DFT results

crystal, symmetry, system, functional, remark, total magnetic moment per atom [μB/atom]
SrRu2GeO6, No. 123, under 2 GPa, HSEsol, doubtful, 0.40